First-principles data

Compound  System  Method  Remark  Surface energy [J/m²]
B20 NiSi(001) surface  11.3 Å thick layer  WC  doubtful: it includes the strain energy of another functional's geometry  1.1